Computed values

Calculations on Co1 Ge3 Hf2 Pd3 (Amm2) (in the unit cell of Ti₂CoPd₃Ge₃) with SOGGA yield a magnetic moment of 0.1 μB per atom.
With r2SCAN+rVV10, we obtain for Al1 As1 C2 Mn4 (P6̄m2) (in the ferromagnetic phase) a volume of 11 Å³ per atom.
Calculations on Cr4 In1 Ni1 Se8 (F4̄3m) (ε_[001] = +2.25%, uniaxial) with r2SCAN meta-GGA yield a density of 5.617 g/cm³, a mean distance to the nearest neighbour of 2.505 Å, a shortest distance from In to its first shell of neighbours of 2.564 Å, a longest distance from In to its first shell of neighbours of 2.564 Å and a mean transverse strain of -0.840 %.
With TASK, we obtain for C₈H₁₀N₂ (P2₁/c) (at 4 gigapascals) an electron effective mass of 1.58 electron masses.
Calculations on Ag2 Au3 Cu1 In4 Sn2 (Fmm2) with vdW-DF-C09 (remark: doubtful) yield a density of states within about 0.4 eV of the Fermi level of 0.389 states/eV per atom.
With r2SCAN meta-GGA, we obtain for As4 Fe2 Mo1 V1 (Pm) a magnetic moment of 0.7 μB per atom.
With DFT (PBEsol), we obtain for Fe5 Ge1 (P3̄m1) (-1% isotropic strain within the (112̄0) plane) a volume of 11 Å³ per atom.
With GW (G0W0@PBE), we obtain for Ga1 N2 Sc1 (P3m1) a computed smallest direct gap of 3.203 eV.
Calculations on Cd1 Hg1 Te4 Zn2 (Cm) with DFT (PBEsol) yield a lowest optical phonon at the zone centre (negative if imaginary) of 22.19 cm⁻¹.
Calculations on Hg2PbS3 (P-3m1) with DFT-LDA (remark: doubtful: it includes the strain energy of another functional's geometry) yield a formation energy of -0.3 eV per atom.
With HSE06 hybrid DFT, we obtain for Al1 Pt1 Ru1 Ti1 (I4̄m2) a volume of 14 Å³ per atom.
Calculations on Ga2 La1 (P6/mmm) (-3.6% isotropic strain within the (112̄0) plane) with AM05 yield a density of states within about 0.2 eV of the Fermi level of 0.618 states/eV per atom, a mean Fermi velocity of 4.316 10⁵ m/s, an energy relative to the unstrained cell of 32.12 meV/atom and a mean in-plane stress, positive in tension of -6.408 GPa.
Calculations on Bi1 In2 S1 (P4/mmm) with PET-OMat-S (machine-learned potential) yield a volume of 28 Å³ per atom.
With DFT-LDA, we obtain for B1 Ca1 Pb2 Ru2 (P4/mmm) (in the unit cell of CaRu₂BGe₂) a density of states within about 0.2 eV of the Fermi level of 0.402 states/eV per atom.
Calculations on Cr1 K1 Li1 O4 (I4̄) with HSE06+BSE yield a binding energy of the lowest direct exciton of 3.643 eV and an energy of the lowest bright exciton of 1.466 eV.
Calculations on monoclinic Gd₂O₃ (C2/m) with HSE06 hybrid DFT yield a largest spin moment on one atom of 6.847 μB.